{"formula": "amorphous aluminum germanium titanium oxide (Ge/(Al+Ge+Ti) = 0.37, Ti/(Al+Ge+Ti) = 0.25)", "xc": "r2SCAN", "remark": "a learned potential made the glass", "static dielectric constant": 10.578}
{"formula": "amorphous hafnium titanium yttrium oxide (Ti/(Hf+Ti+Y) = 0.29, Y/(Hf+Ti+Y) = 0.12)", "xc": "r2SCAN+rVV10", "remark": "a learned potential made the glass", "harmonic heat capacity (500 K) [J/(g K)]": 0.405, "harmonic heat capacity (600 K) [J/(g K)]": 0.419}